Simulation summary

VTaNb₂N₄ (P3m1), P3m1 atomic arrangement with 14% mixed pairs by PET-OMat-S (machine-learned potential) → configurational energy relative to the ordered P3m1 structure containing 9% unlike pairs 0.822 meV/atom